First-principles data

At the r2SCAN+D3(BJ) level, a sheet of Mo2S3Se (C2/m) (1 layer) shows a cleaving energy of 0.44 J m⁻².